With r²SCAN, we obtain for Be-doped InAlP₂ (P-4m2, 6.25% of In sites substituted, 6.8×10²⁰ cm⁻³) (ordered alloy, periodic array of neutral dopants, at the undoped r2SCAN lattice, site symmetry -42m) (remark: not checked against measurements) a ⟨dNN⟩ around Be of 2.259 Å, a displacement Δr of Be relative to the host lattice site of 0.00 Å and a mean undoped-host bond length at the substitution site of 2.538 Å.